| Formula | Space group | Case | Theory | Remark | Result |
|---|---|---|---|---|---|
| Zr2Cu2P3 | P-1, no. 2 | O_P center (next to 4 Cu and 3 Zr), 1 in every 12 substituted | GAM | doubtful: it includes the strain energy of another functional's geometry | substitution energy E_sub -1.7 eV |
| post-perovskite MgGeO3 | - | Ti_Mg center, 1 in every 6 substituted | r2SCAN+D3(BJ)-ATM | doubtful: the moment doesn't fit the electron count, so bands are partly filled on this k-mesh | net spin magnetic moment per cell 1.737 Bohr magnetons; maximum local spin moment 1.244 Bohr magnetons |
| (100) La3Fe2B2N3 surface | I4/mmm, no. 139 | 3.6 Å slab | PBEsol+SOC | doubtful: it includes the strain energy of another functional's geometry | surface energy 1.5 J m⁻² |
| ZrMo3C2N2 | C2/m | (010) surface, 4.4 Å film | DFT (r2SCAN) | - | vacuum work function 4.3 eV |